- aqueous PO(OH)$_{2}$-OPO(OH)$_{2}$ + HF reaction (P–O cleavage, cluster model of phosphosilicate glass), 3 additional explicit water molecules, 1 M etchant, associative pathway, not the lowest path found: r²SCAN-D4/SMD//B3LYP-D4 (remark: this method missed its lab check; rough, as a constrained structure stands in for a saddle) Gibbs free energy barrier at 25 °C (largest rise from the reactants or any preceding minimum) 97.4 kJ mol⁻¹
- Q³ α-cristobalite SiO$_{2}$(101) surface (4.9 SiOH nm⁻²), band of the skeletal bend at C bonded to three C and N (mixed with the skeletal bend at Mo bonded to three N and O; rock of CH3 bonded to C; one mode per cell) at the reacting site after the step O-H* + Mo(NtBu)2(NMe2)2 → O-Mo(NtBu)2(NMe2)* + HNMe2, cell covering 1.6 square nanometres: r²SCAN+rVV10 (remark: such values missed their lab check in r2SCAN+rVV10; the product may have lower forms) harmonic normal-mode frequency 467 cm⁻¹, harmonic frequency of the deuterated isotopologue (D replacing H) 418 cm⁻¹
- reaction Co(tmeda)Cl2* → Co(CH3N(CH3)CH2CHN(CH3)CH3)Cl2* + H* on Si-terminated CoSi2(111) precovered with 8.1 H per nm², 1.49 nm² cell, tmeda: tetramethylethylenediamine: rev-vdW-DF2 (remark: the layer has a lower arrangement that the search missed; the barrier may be too low, as DFT didn't follow the whole path) d(C–H) at the transition state for the bond being cleaved 1.76 Å, modulus of the imaginary harmonic frequency of the transition structure on a rigid slab 582 cm⁻¹, total net Bader charge of the adsorbed species in the TS geometry -0.98 e, ZPVE correction to the forward barrier height -0.21 eV
- TiSi$_{2}$ (titanium disilicide) (Fddd, orthorhombic), cobalt diffusion via vacancies, Co substituting for Si with an Si vacancy as the initial state, lowest-energy solute-vacancy complex placing Co on an Ti site, a < b < c setting: r2SCAN Bader atomic charge of cobalt in the transition-state configuration -0.59 e, μ(Co) at the transition state 1.30 Bohr magnetons, saddle-point relaxation volume 0.6 Å^3, nearest cobalt-silicon distance at the transition state 2.45 Å, nearest cobalt-titanium distance at the transition state 2.50 Å